First-principles data

With r²SCAN, we obtain for the TiCaN2 (001) surface [Pmmn] (top layer Ca, then N, from the bulk band edges) an ionization energy of 3.13 eV.
Calculations on the (211) surface of Na4Ga3Ge3O12Br [P-43n] (ending in O (out of NaGaGeO2) over half a plane of Na, half a plane of O and GaGe, from the bulk band edges) with HSE06 yield an ionization energy of 8.42 eV.
With HSE06, we obtain for the ZnSrPF (100) surface [P4/nmm] (top layer ZnSrPF, then ZnSrPF, from the bulk band edges) an ionization energy of 4.07 eV.
With HSE06, we obtain for the (110) surface of MnTi2O4 [I41/a] (ending in O over Ti2O2, from the bulk band edges) an ionization energy of 4.11 eV.
With r²SCAN, we obtain for the lithium orthogermanate (110) surface [Cmcm] (top layer Li, then 2 Li, from the bulk band edges) an ionization energy of 5.47 eV.
Experimentally, SiC (cubic, F-43m) has an ionisation energy of 7 eV (photoemission threshold). With r²SCAN, we obtain for the 14H-silicon carbide (10-11) surface [P3m1] (top layer Si (out of Si2C2), then SiC (out of Si3C3), C (out of SiC), Si (out of SiC), Si2C2 (out of Si3C3) and Si2C2, from the bulk band edges) an ionization energy of 5.83 eV.
Calculations on the ZnCdTeSe (010) surface [Cc] (top layer ZnSe, then CdTe, from the bulk band edges) with r2SCAN+rVV10 yield an ionization energy of 5.64 eV.
With HSE06, we obtain for the dilead molybdate (11-1) surface [C2/m] (top layer Pb, then O, from the bulk band edges) an ionization energy of 5.95 eV.
With r²SCAN, we obtain for the V4SrCs2O12 (100) surface [P4/mmm] (top layer a half layer of CsSr, then 4 O, from the bulk band edges) an ionization energy of 4.80 eV.
Calculations on the RuBa2O2Se2 (20-1) surface [C2/m] (top layer Ba, then O, from the bulk band edges) with HSE06 yield an ionization energy of 3.55 eV.
With HSE06, we obtain for the strontium aluminate (001) surface [C2] (top layer Sr, then O, from the bulk band edges) an ionization energy of 7.01 eV.
With HSE06, we obtain for the VBiCaO5 (011) surface [Pbca] (top layer O, then O, CaV, O, O and BiO2, from the bulk band edges) an ionization energy of 7.35 eV.
With HSE06, we obtain for the sodium dipotassium citrate (001) surface [P-1] (top layer H, then O, from the bulk band edges) an ionization energy of 6.25 eV.
With HSE06, we obtain for the (10-14) surface of MgZnTeSe [R3m] (ending in Zn over TeSe, from the bulk band edges) an ionization energy of 5.59 eV.
With r²SCAN, we obtain for the (010) surface of valentinite (antimony(III) oxide) (top layer O, then Sb, from the bulk band edges) an ionization energy of 6.10 eV.
Calculations on the FeBa2O4 (001) surface [P2_1/c] (top layer Ba, then O, from the bulk band edges) with HSE06 yield an ionization energy of 4.42 eV.
With HSE06, we obtain for the (010) surface of pseudowollastonite (CaSiO3) [C2/c] (ending in 2 O over 2 Si, 4 O, 4 Ca, 4 O, 2 Si, 2 O and Ca4Si2O10, from the bulk band edges) an ionization energy of 7.37 eV.
Calculations on the V3Sr2O8 (100) surface [C2/m] (top layer Sr, then 4 O, from the bulk band edges) with r2SCAN+U (remark: The ionisation energy lies outside the usual range, so it may be wrong) yield an ionization energy of 1.68 eV.
With r²SCAN, we obtain for the Bi2Pd4Zr3Sb2 (100) surface [I-42m] (top layer 2 Pd, then Zr3Bi2Sb2, from the bulk band edges) an ionization energy of 4.13 eV.
Calculations on the ZnMgSe2 (11-20) surface [R3m] (top layer ZnMgSe2, then ZnMgSe2, from the bulk band edges) with HSE06 yield an ionization energy of 6.51 eV.
With HSE06, we obtain for the Ga3Ir (001) surface [P4_2/mnm] (top layer a half layer of Ga, then IrGa, from the bulk band edges) an ionization energy of 3.94 eV.
Calculations on the Ti8SrBa7O24 (100) surface [I4mm] (top layer Ba7SrO8, then Ti8O16, from the bulk band edges) with r²SCAN yield an ionization energy of 3.03 eV.
With r²SCAN, we obtain for the (021) surface of TlCuHfS3 [Cmcm] (ending in Cu over S, from the bulk band edges) an ionization energy of 4.63 eV.
Calculations on the Cu2SrBaO4 (001) surface [Amm2] (top layer O, then Sr, from the bulk band edges) with r²SCAN yield an ionization energy of 3.21 eV.
Calculations on the (110) surface of AgMg2InSe4 [Cm] (ending in Ag over Se, from the bulk band edges) with r2SCAN+rVV10 yield an ionization energy of 5.29 eV.
With HSE06, we obtain for the calcium metaniobate (010) surface [C2/m] (top layer CaNb2O6, then CaNb2O6, from the bulk band edges) an ionization energy of 7.88 eV.
Calculations on the (11-1) surface of Ag2GeTe3 [Cc] (ending in Te over Te and AgGe, from the bulk band edges) with r2SCAN+rVV10 yield an ionization energy of 4.90 eV.
With r²SCAN, we obtain for the (001) surface of LaTa3O9 [Pnma] (ending in 2 Ta over O, from the bulk band edges) an ionization energy of 5.94 eV.
Calculations on the (103) surface of rorisite (calcium chloride fluoride) [P4/nmm] (top layer CaCl, then F, from the bulk band edges) with r²SCAN yield an ionization energy of 7.41 eV.
Calculations on the SrHfB2O6 (0001) surface [R-3] (top layer a half layer of Sr, then BO3, from the bulk band edges) with HSE06 yield an ionization energy of 5.84 eV.
With HSE06, we obtain for the samarium(III) bromide (010) surface [Cmcm] (top layer Br, then 2 Br, from the bulk band edges) (remark: 4f levels left out) an ionization energy of 7.48 eV.
With r²SCAN, we obtain for the NbGa4O8 (010) surface [C2/m] (top layer GaO1.5 (out of NbGa4O8), then Ga3NbO6.5 (out of NbGa4O8) and NbGa4O8, from the bulk band edges) an ionization energy of 4.49 eV.